r2SCAN+D3(BJ)-ATM+SOC predicts that monoclinic Hf2TaSe3Te3 [Cm, no. 8] has a theoretical band gap of 0.00 eV.
r2SCAN predicts that the (10-10) surface of LaAg3In2 [P63/mmc] (8.3 Å film) has a surface energy per unit area of 0.85 J/m2.
r2SCAN gives tetragonal Ca4SnP [P4/mmm, no. 123] a formation energy from the elements of -0.88 eV per atom.
WC predicts that the tetragonal RbNaO (100) surface [P4/nmm, no. 129] (6.1 Å thick film) has an E_vac − E_CBM of 1.48 eV.
r2SCAN+SOC gives hexagonal BaCuSi [P-6m2, no. 187] a theoretical band gap of 0.00 eV.
vdW-DF-C09 gives the (10-11) surface of Ag5Al2 [R-3m] (10.0 Å film) a theoretical band gap of 0.00 eV.
r2SCAN predicts that rhombohedral Zr3TiSe8 [R-3m, no. 166] has a theoretical band gap of 0.27 eV.
PBEsol gives a neutral S vacancy (next to 2 Cd and 2 Hg) in CdHg2S3 [I-4m2] (30-atom cell, from the pure elements) an E_f of 1.87 eV.
PET-OMat-S (machine-learned potential) gives monoclinic K2CeCu2S4 [C2/m, no. 12] a formation energy from the elements of -1.20 eV per atom.
DD-RSH-CAM predicts that an Ag-on-Cu substitution (Ag_Cu) in orthorhombic MgCu2SiSe4 [Pmn21, no. 31] (sublattice concentration 1/8) has a theoretical max. energy gap near E_F of 2.587 eV and a theoretical energy gap between occupied and unoccupied states of 2.587 eV.
r2SCAN predicts that the (110) surface of Zr2CoNiSb2 [I-42d] (4.3 Å film) has a surface energy per unit area of 1.54 J/m2.
HSE06 gives a Sb-on-Te substitution (Sb_Te) in monoclinic NaInSeTe [Cc, no. 9] (sublattice concentration 1/8) a theoretical energy gap between occupied and unoccupied states of 1.170 eV, a total spin moment per cell of 1 Bohr magnetons and a maximum atom-resolved spin moment of 0.458 Bohr magnetons.